Simulation summary

formula	symmetry	theory	result
Ag2PdO2	C2/m	r²SCAN	energy separation ΔE to the next valence band 0.55 eV
TaLaAsO	P4/nmm	r²SCAN	oxygen electric field gradient (Vzz) 1.10 ×10²¹ V/m²; O quadrupolar asymmetry parameter ηQ 0.00; modulus of the oxygen nuclear quadrupole coupling e²Qq/h 0.679 MHz; O NQR frequency ν_NQR (highest line) 0.204 MHz
BaCoBr4 (barium cobalt bromide)	I4_1/amd	r²SCAN+U+rVV10	mh* (ab plane) 21 m_e; mh* (∥ c) 6.6 m_e
Cu-Au-Zn compound CuAu8Zn2	C2/m	r²SCAN	second-order elastic constant C46 12.4 GPa
N2H8MoCl6	C2/m	r²SCAN+U+rVV10	energy separation to the next valence band of the same spin 0.00 eV
SrSc4O6 (strontium scandium oxide)	Cmcm	r²SCAN	perceptual lightness L* 59; CIELAB a* 23; yellowness (b*) 63; C*ab 67
K2SrPbO4 (potassium strontium lead oxide)	P2/m	HSE	computed minimum direct energy gap 2.53 eV; computed band gap with SOC 2.42 eV; computed direct band gap with SOC 2.55 eV
C15H17CuN5O	P2_1	r²SCAN+rVV10	effective hole mass parallel to b 26 m_e
N2H9InP2O8	Fdd2	r²SCAN	ρ 2.89 g/cm³
RbPbCrF6 (rubidium lead chromium fluoride)	P3	r²SCAN+U	Nv at 300 K 8.1e+20 cm⁻³; energy separation to the next valence band of the same spin 0.02 eV; depth of the opposite-spin valence-band top below the VBM 1.73 eV
LaIr2SnP	P4/nmm	r²SCAN	Im ε_inter at ħω = 3 eV 13; Im ε_inter at ħω = 5 eV 9.2
Sc-Hf-Co-Zn compound ScHfCoZn	P4mm	r²SCAN	slope of ln(magnetic moment) vs. ln(volume) 0.74; B 107 GPa